When the (100) face of LaNi2Ge2 in I4/mmm, #139 (6.2 Å thick) is calculated with DFT-r2SCAN, the density of states within about 0.2 eV of the Fermi level is 0.645 states/eV per atom.
When a (11-20) film of InAl2N3 (about 10 Å thick (on the ordered crystal's own axes), with Y for the outermost In) is calculated with DFT-PBEsol, the ionization potential is 4.06 eV.
We ran PET-OMAD-S (machine-learned potential) on TiNbGe2 in Cmmm, #65 and found that its lowest optical phonon at the zone centre (negative if imaginary) is -27.34 cm⁻¹.
When the (111) face of germanium (Ge) (16.6 Å film with H-terminated surfaces) is calculated with DFT-r2SCAN (remark: doubtful: it includes the strain energy of another functional's geometry), the surface energy relative to the bulk and H2 molecules is 0.289 J/m².
When B6AlInP4As4 in P1 is calculated with PET-MAD-S 1.6 (machine-learned potential), the shear modulus (Hill average) is 82.08 GPa, the Young's modulus (Hill average) is 199.6 GPa, the highest zone-centre vibration of the computed cell is 724.8 cm⁻¹ and the energy of mixing from B3AlP2As2 and B3InP2As2 in the Cm structure is 4.554 meV/atom.
We ran DFT-PBEsol on MnCoSn2 in Fm-3m, #225 (remark: not the ground state) and found that its density of states within about 0.2 eV of the Fermi level is 1.482 states/eV per atom, its mean Fermi velocity is 2.156 10⁵ m/s, its spin polarisation near the Fermi level is -55.50 %, its elastic constant C11 is 90.94 GPa, its elastic constant C12 is 85.08 GPa and its elastic constant C44 is -14.17 GPa.
When Pt3NiGe2Si2 in Pm is calculated with DFT-r2SCAN, the density of states within about 0.4 eV of the Fermi level is 0.271 states/eV per atom.
We ran DFT-PBEsol on the (111) face of alpha-calcium fluoride (12.6 Å thick) (remark: doubtful: it includes the strain energy of another functional's geometry) and found that its surface energy is 0.43 J/m². As measured, it has a surface energy of 0.45 J/m² (fluorite, single crystal, (111) face, cleavage).
When Si2GeC in P-4m2, #115 is calculated with DFT-PBEsol, the density is 3.897 g/cm³, the mean distance to the nearest neighbour is 2.063 Å, the mean distance from Ge to its 4 nearest neighbours is 2.325 Å and the mean distance from C to its 4 nearest neighbours is 1.976 Å.
When a neutral interstitial H atom in orthorhombic lanthanum tantalate (24-atom supercell, referenced to the pure elements) is calculated with MACE-MPA-0 (machine-learned potential), the defect formation energy is 0.73 eV.
When the (11-20) face of rhombohedral lanthanum oxyfluoride in R-3m, #166 (8.0 Å thick) is calculated with DFT-PBEsol, the electron affinity is 1.12 eV.
When a sheet of In2GaS3 is calculated with DFT-PBE (remark: doubtful), the electron affinity is 4.50 eV.